CdSnO3 (space group R-3c) by r2SCAN meta-GGA => formation energy -1.6 eV/atom